{"compound": "monoclinic Pb2ZnO2Cl2", "space_group": "C2/m", "method": "BEEF-vdW", "formation energy [eV/atom]": -1.4}
{"compound": "orthorhombic ScSi", "space_group": "Pnma", "method": "HSE06 hybrid DFT", "remark": "doubtful: it includes the strain energy of another functional's geometry", "formation energy [eV/atom]": -0.9}
{"compound": "rhombohedral NaSc2BiO6", "space_group": "R3", "method": "LAK", "remark": "doubtful: it includes the strain energy of another functional's geometry", "formation energy [eV/atom]": -2.6}
{"compound": "YPdZn4", "space_group": "R3m", "method": "SG4", "formation energy [eV/atom]": -0.4}